HSE06-D3(BJ)//r2SCAN+rVV10 gives the etch step (*N)SiF3 + HCl(g) → *NH + SiClF3(g) (HCl breaking the last Si-N back bond; once the site has reacted with 2 HF) on amorphous Si$_3$N$_4$ with surface concentrations [F] = 4.3 nm⁻² and [NH] = 4.3 nm⁻² (at the Si that starts bonded to F at 1.57, F at 1.57, F at 1.58 and N at 1.68 Å, whose 1.68 Å bond breaks, 1.16 nm² cell) (remark: one patch of a glass that a learned potential made; one site of one small amorphous model; the reference surface relaxed to a lower form; the surface is metastable, as it has a lower form) a computed initial thin-slab band gap including surface states of 5.09 eV, an E$_{HOMO}$ − E$_{vac}$ of the slab before reaction of -7.08 eV and an E$_{LUMO}$ (slab, before reaction, vs. vacuum) of -1.99 eV. HSE06-D3(BJ)//r2SCAN+rVV10 gives the etch step (*O)2Si(OH)2 + H2O(g) + NH3(g) → (*O)Si(OH)3 + *OH + NH3(g) (H2O breaking the Si-O back bond, with NH3 as the proton's relay; once the site has reacted with 1 H2O) on α-cristobalite SiO$_2$(101) slab terminated by 4.9 single Si–OH groups per nm² of surface (1.63 nm² cell) (remark: the saddle covers only a later part of the step) a computed energy gap E$_g$ of the thin slab with its surface states at the transition state of 6.78 eV. HSE06-D3(BJ)//r2SCAN+rVV10 gives the reaction BCl3 → BCl2* + Cl* (dissociative adsorption) on bare Si(100), with buckled dimers (p(2×2)) (1.18 nm² cell) (remark: its k-points omit Γ, so the gap may be too wide) a computed band gap of the thin slab before the reaction step (surface states included) of 0.80 eV, an E$_{HOMO}$ − E$_{vac}$ of the slab before the reaction step of -5.51 eV, a pre-reaction slab LUMO (vs. vacuum) of -4.71 eV and a computed thin-slab band gap including surface states with the products adsorbed of 0.72 eV. HSE06-D3(BJ)//r2SCAN+rVV10 predicts that the etch step (*Ge)GeF3 + HF(g) → *GeH + GeF4(g) (HF breaking the last Ge-Ge back bond; once the site has reacted with 2 F2) on F-Ge(100) surface (2×1, 1 F on each dimer atom) (1.28 nm² cell) (remark: its k-points omit Γ, so the gap may be too wide) has a computed initial thin-slab band gap including surface states of 1.83 eV, an E$_{HOMO}$ − E$_{vac}$ of the slab before reaction of -7.80 eV, an E$_{LUMO}$ (slab, before reaction, vs. vacuum) of -5.98 eV and a computed energy gap E$_g$ of the thin slab with its surface states at the transition state of 1.83 eV. HSE06-D3(BJ)//r2SCAN+rVV10 gives the etch step (*GeCl)(*Si)2SiCl + HCl(g) → (*Si)2SiCl2 + *GeHCl (HCl breaking the Si-Ge dimer bond) on (2×1)-reconstructed Si$_{0.5}$Ge$_{0.5}$(100) surface with each dimer atom terminated by one chlorine atom (at the Si that starts bonded to Cl at 2.05, Si at 2.34, Si at 2.36 and Ge at 2.47 Å, whose 2.47 Å bond breaks, 1.22 nm² cell) (remark: its k-points omit Γ, so the gap may be too wide; one random arrangement of the alloy) a computed initial thin-slab band gap including surface states of 1.89 eV, an E$_{HOMO}$ − E$_{vac}$ of the slab before reaction of -6.56 eV, an E$_{LUMO}$ (slab, before reaction, vs. vacuum) of -4.67 eV, a computed energy gap E$_g$ of the thin slab with its surface states at the transition state of 1.80 eV and a computed band gap of the thin slab with adsorbed products, including surface states of 1.94 eV.